{"compound": "rhombohedral Sb3Se4", "space_group": "R-3m", "system": "(01-15) surface", "method": "r2SCAN+D4", "ionization potential [eV]": 5.0}
{"compound": "tetragonal strontium trisulfide (SrS3)", "space_group": "P-42_1m", "method": "HSE06", "computed Eg (direct) [eV]": 2.58, "computed Eg (with SOC) [eV]": 2.58}
{"compound": "rhombohedral Cr8Mo7SbF48", "space_group": "R-3", "method": "r2SCAN+U", "enthalpy of formation [eV/atom]": -2.9}
{"compound": "hexagonal FeNb4Se8", "space_group": "P6_3/mmc", "method": "r2SCAN+rVV10", "remark": "the magnetic order is undecided", "largest atomic magnetic moment [Bohr magnetons]": 3.18, "magnetic polarization J [T]": 0.00, "absolute spin polarisation at the Fermi level [%]": 0.00, "energy of the lowest non-ferromagnetic order relative to the ferromagnetic state [meV per magnetic atom]": -2}